Calculated properties

We ran SevenNet-l3i5 (machine-learned potential) on orthorhombic Al4TaTi (Amm2, No. 38) (remark: without LO-TO splitting) and found that its highest-frequency Γ mode without LO–TO splitting is 350 1/cm.
When tetragonal Cu7Ag (P4/mmm, No. 123) is calculated with SevenNet-0 (machine-learned potential) (remark: without LO-TO splitting), the highest-frequency Γ mode without LO–TO splitting is 232 1/cm.
We ran rVV10 on rhombohedral H4GeNCl3 (R3, No. 146) (at 1 gigapascals) (remark: doubtful: it relaxed to a cell whose proportions differ from the given one's by over 8%; without LO-TO splitting) and found that its highest-frequency Γ mode without LO–TO splitting is 3272 1/cm.
We ran DFT-HSE06 on hexagonal MnB2 (P6_3/mmc, No. 194) (fixed WB2 cell) (remark: without LO-TO splitting) and found that its highest-frequency Γ mode without LO–TO splitting is 650 1/cm.
We ran DFT-r2SCAN on orthorhombic NiNb4 (Fmmm, No. 69) (at 4 gigapascals) (remark: without LO-TO splitting) and found that its highest-frequency Γ mode without LO–TO splitting is 253 1/cm.
When triclinic TlTeS (P1, No. 1) ((001) plane strained biaxially by +2.25%) is calculated with DFT-PBEsol (remark: without LO-TO splitting), the highest-frequency Γ mode without LO–TO splitting is 316 1/cm.
When SrAsH (P21/m) (+0.8% biaxial strain in the (010) plane) is calculated with DFT-HSE06 (remark: without LO-TO splitting), the highest-frequency Γ mode without LO–TO splitting is 2004 1/cm.
We ran DFT-HSE06 on rhombohedral Ni3IrLu2 (R-3m, No. 166) (fixed Sc2IrNi3 cell) (remark: without LO-TO splitting) and found that its highest-frequency Γ mode without LO–TO splitting is 337 1/cm.
We ran DFT-PBEsol on hexagonal BiTeF (P6_3mc, No. 186) (+2% biaxial strain parallel to (0001), zero out-of-plane strain) (remark: without LO-TO splitting) and found that its highest-frequency Γ mode without LO–TO splitting is 201 1/cm.
We ran DFT (LDA) on cubic In2MgBa (Fm-3m, No. 225) (remark: without LO-TO splitting) and found that its highest-frequency Γ mode without LO–TO splitting is 140 1/cm.
When HfTiN2 (I41/amd) is calculated with DFT-PBEsol (remark: without LO-TO splitting), the highest-frequency Γ mode without LO–TO splitting is 565 1/cm.
We ran DFT-PBEsol on NbPt2 (Immm) (remark: without LO-TO splitting) and found that its highest-frequency Γ mode without LO–TO splitting is 199 1/cm.
When monoclinic AlGaS2Se (Cm, No. 8) ((100) plane strained biaxially by -0.5%) is calculated with DFT-r2SCAN (remark: without LO-TO splitting), the highest-frequency Γ mode without LO–TO splitting is 499 1/cm.
We ran rev-vdW-DF2 on tetragonal In3BN2P2 (P-4m2, No. 115) (remark: without LO-TO splitting) and found that its highest-frequency Γ mode without LO–TO splitting is 625 1/cm.
We ran PET-OMat-S (machine-learned potential) on rhombohedral IrCoGe2Si2 (R-3m, No. 166) (remark: without LO-TO splitting) and found that its highest-frequency Γ mode without LO–TO splitting is 304 1/cm.
We ran MACE-MPA-0 (machine-learned potential) on tetragonal Au4Ti (I4/m, No. 87) (+0.75% strain applied along the [100] axis) (remark: without LO-TO splitting) and found that its highest-frequency Γ mode without LO–TO splitting is 178 1/cm.
When rhombohedral KAsTe2 (R3m, No. 160) is calculated with DFT-PBEsol (remark: without LO-TO splitting), the highest-frequency Γ mode without LO–TO splitting is 188 1/cm.
We ran DFT-r2SCAN on WC-type NbN (P-6m2, No. 187) (+4.5% [11-20]/[1-100] shear strain) (remark: without LO-TO splitting) and found that its highest-frequency Γ mode without LO–TO splitting is 540 1/cm.
When tetragonal PdMoTi4 (P4/mmm, No. 123) is calculated with EAM (force field) (remark: without LO-TO splitting), the highest-frequency Γ mode without LO–TO splitting is 262 1/cm.
We ran WC on tetragonal PtLaMgGe2 (I-4m2, No. 119) (remark: without LO-TO splitting) and found that its highest-frequency Γ mode without LO–TO splitting is 309 1/cm.
When trigonal Al2SrGe2O8 (P-3, No. 147) is calculated with DFT-PBEsol (remark: without LO-TO splitting), the highest-frequency Γ mode without LO–TO splitting is 1054 1/cm.
We ran DFT-PBEsol on tetragonal ZrCuGe (I4/mmm, No. 139) (remark: without LO-TO splitting) and found that its highest-frequency Γ mode without LO–TO splitting is 256 1/cm.
When monoclinic Bi2Se2IBr (Pm, No. 6) (+1.6% strain applied along the [001] axis) is calculated with HSE06+D3 (remark: without LO-TO splitting), the highest-frequency Γ mode without LO–TO splitting is 182 1/cm.
When AlB4P3As2 (R3m) (at 1.5 GPa) is calculated with GFN1-xTB (tight binding) (remark: without LO-TO splitting), the highest-frequency Γ mode without LO–TO splitting is 729 1/cm.